Computed values

## bare Cu(110) surface, surface Cu atom (bonded to 7 Cu, and to O of the adsorbate; 0.1 Å above the adsorbate-free surface's top heavy atom; one of 2 alike) beside the adsorbed product of the step H2O → OH* + H* (H2O dissociates at a bond to H), areal coverage of 0.93 per square nanometer
r2SCAN+rVV10 results
remark: the product may have lower forms
minimum bond distance r_min(Cu–Cu): 2.47 Å
max. Cu-Cu bond distance: 2.58 Å
d(Cu–O_ads): 1.92 Å